{"formula": "surface step SiH3OC(CH3)(CHC(CH3)(O))* → acac* + SiH3* on the Co/Si-terminated CoSi(100) surface", "case": "acac: acetylacetonate", "xc": "rev-vdW-DF2", "remark": "this method missed its lab check; a lower, chelated state may have been missed; it probably has a faster way to split", "activation barrier from the adsorbed reactant [eV]": 1.09}
{"formula": "clean Cu(111)", "case": "reaction [CH3O3S]* + HfCp(NMe2)3 → NMe2* + [CH3O3S]Hf(C5H5)(NMe2)2 (HfCp(NMe2)3 = (cyclopentadienyl)tris(dimethylamido)hafnium) at a full inhibitor layer of methanesulfonic acid (bound by MeSO3H → CH3SO3* + ½ H2; 5.4 per nm²), 1.48 nm² cell, gas at 10 Pa", "xc": "transition-state theory on optB88-vdW//r²SCAN+rVV10", "remark": "not checked against measurements; a surface atom is drawn up, over an unknown barrier; an inhibitor lifts off the surface, over an unknown barrier; from a constrained structure, not a true saddle; the reference layer relaxed to a lower form; with estimated vibrations", "log10 of the net rate per site in s⁻¹, ignoring competing reactions (150 °C)": -11.8, "log10 of the net rate per site in s⁻¹, ignoring competing reactions (250 °C)": -10.1, "log10 of the net rate per site in s⁻¹, ignoring competing reactions (350 °C)": -8.8}